DFT results

| Crystal | Symmetry | System | Functional | Remark | Result |
|---|---|---|---|---|---|
| Sc3Pd2Ge4 | C2/m | neutral Pd vacancy, 27-atom cell | r2SCAN meta-GGA | - | average outward movement of the atoms coordinating the defect site -0.154 Å; maximum host-atom displacement 0.229 Å |
| MnCuCs2Cl6(100) surface | I4/mmm, tetragonal | 7.2 Å film | HSE06 hybrid DFT | - | ionization potential (IP) 6.17 eV |
| HfTi3Zn8 | P3m1 | neutral Ti vacancy (next to 3 Hf, 1 Ti and 12 Zn), 36-atom cell | vdW-DF2 | - | density of states within about 0.4 eV of the Fermi energy 0.773 states/eV per atom; spin polarisation in the vicinity of the Fermi level -10.85 %; net spin magnetization integrated over the cell 9.85 μB; largest atomic spin magnetic moment 0.861 μB |
| BeGePAs | Cc, monoclinic | Sb atom occupying a P lattice site, 1 in 8 | DFT (PBEsol) | - | substitution energy 1.07 eV |
| Ti2GaSnGe2 | P1 | - | DFT (PBEsol) | - | density of states within about 0.4 eV of the Fermi energy 0.383 states/eV per atom; energy of mixing ΔE_mix (reference states: Ti2GaGe3 and Ti2GaSn3, both in space group Amm2) 38.82 meV/atom |
| Mo14NbTi | Cmmm, orthorhombic | neutral Nb on the Mo site (site 3 of 6), 32-atom cell, from the pure elements | PET-OMAD-S (machine-learned potential) | - | formation energy E_f 0.08 eV |
| In3Ir5 | Cmmm, orthorhombic | - | r2SCAN+rVV10 | - | density of states within about 0.4 eV of the Fermi energy 0.811 states/eV per atom |
| ZnNa2O2 | P2_1/c, monoclinic | neutral Na vacancy defect (site 1 of 2), 40-atom cell | DFT-LDA | doubtful: the moment doesn't fit the electron count, so bands are partly filled on this k-mesh | net spin magnetization integrated over the cell 0.759 μB; largest atomic spin magnetic moment 0.152 μB |